Computed values

vdW-DF-cx run on Hf₃ZrTiSe₁₀ (hafnium zirconium titanium selenide), Sb substituting for Se (site 2 of 10) in a sheet, 1 in 20 (remark: doubtful: it includes the strain energy of another functional's geometry) finished: substitution energy = 2.47 eV
optB88-vdW run on Mg7Sn (space group I4/mmm), In substituting for Sn, 1 in 9 (remark: doubtful: it includes the strain energy of another functional's geometry) finished: substitution energy = 0.23 eV
BEEF-vdW run on 2H-tantalum diselenide, La substituting for Ta, 1 in 8 finished: substitution energy = -0.05 eV
PET-OMat-S (machine-learned potential) run on Ca₃Au₄Sn intermetallic (space group R3̄m), Pt substituting for Au (14-fold site), 1 in 16 finished: substitution energy = -0.04 eV
GGA-PBEsol run on Zr₂Pt₂GaAl intermetallic (space group P6̄m2), Ge substituting for Ga, 1 in 6 finished: substitution energy = 0.04 eV
GGA-PBEsol run on Rb₂PdF₅ (rubidium palladium fluoride) (space group P4/mmm), Br substituting for F (6-fold site), 1 in 20 finished: substitution energy = 2.10 eV
PET-OMat-S (machine-learned potential) run on Ca₂Ag₅Zn₂ intermetallic (space group P4/mmm), Ga substituting for Zn, 1 in 8 finished: substitution energy = -0.22 eV
r²SCAN run on Ga2Al3N4P (space group I-4m2), C substituting for N (next to 4 Al), 1 in 20 finished: substitution energy = 3.06 eV
GGA-PBEsol run on Y₄ScSe₄ (yttrium scandium selenide) (space group I4/m), Lu substituting for Y, 1 in 16 finished: substitution energy = 0.41 eV
r²SCAN run on Ti3C2Si (space group P63/mmc), Ga substituting for Si, 1 in 8 finished: substitution energy = -0.05 eV
r²SCAN run on Ti₄NbAl₅ intermetallic (space group Cm), Si substituting for Al (next to 6 Al, 2 Nb and 4 Ti), 1 in 15 finished: substitution energy = 0.08 eV
OFR2 run on Ti₃Cu₂Al intermetallic (space group P4/mmm), Pt substituting for Cu, 1 in 8 (remark: doubtful: it includes the strain energy of another functional's geometry) finished: substitution energy = -1.73 eV